Simulation summary

At the DFT (PBE) level, scheelite LuPO4 shows a net moment of 0.00 μB per atom.
At the r²SCAN+rVV10 level, Bi [C2/c] shows a net moment of 0.00 μB per atom.
At the DFT (r2SCAN) level, O3 Se1 Sr1 [P21/m] shows a net moment of 0.00 μB per atom.
According to r²SCAN+U, Mn1 O5 P1 Zn1 [C2/c] has a net moment of 0.00 μB per atom.
According to r²SCAN+U, Mn2WO5 [I41/amd] has a net moment of 0.00 μB per atom.
According to PBE0, Au1 Na1 Tl1 [Cmcm] has a net moment of 0.00 μB per atom.
According to DFT (r2SCAN), Gd1 Mg2 Tl5 [P4/mmm] has a net moment of 0.97 μB per atom.
At the DFT (r2SCAN) level, Li3 Mn2 P1 Sn1 [P4mm] shows a net moment of 0.00 μB per atom.